a search for surface states (r2SCAN) gives MgSnN2 [Pna21] (remark: may differ on a face or cut of like energy) a calculated extension of empty surface states into the gap from the conduction band edge of 0.03 eV, a calculated extent of occupied surface states into the band gap of 0.28 eV and a calculated portion of the bandgap spanned by surface states of 0.31 eV.
DFT (r2SCAN) gives SmPdGa [Pnma] a mean atomic volume of 20.3 Å³/atom.
DFT (r2SCAN) gives cubic neodymium pyrogermanate (Nd2Ge2O7) [Fd-3m] a ρ_calc of 6.90 g/cc. As measured, Nd2Ge2O7 (phase not stated) has a density of 6.16 g/cm³.
derived from a search for surface states (r2SCAN+rVV10) gives cubic ordered Ga0.875Al0.125As [F-43m] a bulk bandgap retention at the surface with a semilocal functional of 100 %.
DFT (r2SCAN) predicts that trigonal Mg2ZrIr3 [P-3m1] has a G of 84 GPa and a Young's modulus E of 217 GPa.
r2SCANh gives Mg16Sn15O45(NO3) [R3] (remark: the magnetic order is undecided) a largest site-resolved magnetic moment of 0.33 μB and a J_s of 0.01 T.
r2SCAN+U gives Sr4Mg4HgCo3(PO4)8 [P1] a ρ_calc of 4.19 g/cc and an energy above the convex hull of competing phases of 24 meV per atom.
r2SCAN+U gives the (201) facet of tetragonal La2MoO5 [P4/m] an energy of adsorption E_ad of H bound to an anion of -0.65 eV.
the study of doping limits (r2SCAN+rVV10, against HSE06's band edges) predicts that tetragonal ordered Mg0.2Hg0.4Cd0.4Te [I-4m2] has an E_CBM − E_pin for n-type doping of -0.11 eV, a p-type pinning level E_pin − E_VBM of -0.05 eV and a max(n-type doping limit below CBM, p-type doping limit above VBM) of -0.05 eV.
hybrid DFT (HSE06) predicts that ScAsO4 [P2/c] has a calculated band gap E_g of 4.67 eV.
r2SCAN+U predicts that rhombohedral Bi2FeGaO6 [R3] (remark: with spin-orbit coupling) has an energy above the convex hull of competing phases of 44 meV per atom.
DFT (r2SCAN) gives GdCu4In [F-43m] a total magnetic moment per atom of 0.00 μB/atom.
DFT (r2SCAN) gives rhombohedral Ce2ThB6C3 [R-3m] a bulk modulus B_0 of 175 GPa.
r2SCAN+rVV10 gives rhombohedral silver zirconium phosphate (AgZr2(PO4)3) [R-3c] a bulk modulus B_0 of 120 GPa.
DFT (r2SCAN) predicts that triclinic MoBe8Si7As12P4 [P1] (remark: the magnetic order is undecided) has a total magnetic moment per atom of 0.06 μB/atom.
DFT (r2SCAN) gives the (11-22) surface of MnCu4In [P63mc] an E_surf of 1.51 J/m2.
DFT (r2SCAN) gives the point defect V_Ca⁰ in orthorhombic Ca2HfO4 [Pbam] (Ca-rich chemical potentials) an E_f of 9.44 eV.
DFT (r2SCAN) gives interstitial N in Ba2Zn6Si3 [P-62m] a binding energy of a single interstitial N atom of 0.95 eV, a relaxation volume of one N interstitial of 16.6 Å³ and a net cell magnetic moment change ΔM for one added N atom of 0.00 μB.
DFT (r2SCAN) gives La8Ga2Ti2O19 [Pm] a ρ_calc of 5.54 g/cc, an energy above the convex hull of competing phases of 52 meV per atom and an E_coh per atom of 6.65 eV per atom.
HSEsol gives monoclinic PbHg7Zn24S32 [Cm] a calculated band gap E_g of 1.91 eV.
r2SCAN+U+rVV10 gives trigonal CrTi2O6 [P-31m] a G of 129 GPa and a Young's modulus E of 325 GPa.
r2SCAN+U, scaled to measurement predicts that cubic perovskite cesium calcium fluoride [Pm-3m] has a Mn²⁺ luminescence energy from r2SCAN+U of 2.20 eV.
DFT (r2SCAN) gives the (211) facet of tetragonal Pd5HgSb [P4/mmm] an E_surf of 1.31 J/m2.
G0W0 with spin-orbit coupling predicts that monoclinic hafnium tungstate (HfW2O8) [C2/m] has a calculated band gap E_g of 5.44 eV.
rev-vdW-DF2 gives orthorhombic HfSiTe4 [Cmc21] a ΔE_f of -0.42 eV per atom.
DFT (r2SCAN) gives SrMg2Pd [Cmcm] a bulk modulus B_0 of 38 GPa.
DFT (r2SCAN) predicts that the (101) surface of GdMnAl4 [Pmma] has an E_surf of 1.47 J/m2.
the study of doping limits (r2SCAN, against HSE06's band edges) predicts that tetragonal CuInSiTe4 [I-4] has an E_CBM − E_pin for n-type doping of 0.95 eV, a p-type pinning level E_pin − E_VBM of 0.30 eV and a max(n-type doping limit below CBM, p-type doping limit above VBM) of 0.95 eV.
DFT (r2SCAN) predicts that orthorhombic strontium orthosilicate (Sr2SiO4) [Pnma] has a ΔE_f of -3.25 eV per atom. In experiments on Sr2SiO4 (Pnma), the formation enthalpy is -2270.5 kJ/mol, or -3.3617 eV/atom (298 K).
r2SCAN+U gives triclinic Na3CoO3 [P-1] a calculated minimum direct band gap of 2.21 eV.
r2SCAN, with the LDA for the positron predicts that cubic Gd2Mo2O7 [Fd-3m] has a defect-free positron lifetime τ_bulk of 146.3 ps.
r2SCAN+rVV10 predicts that orthorhombic ScZr2Bi [Cmcm] has a mean atomic volume of 24.1 Å³/atom.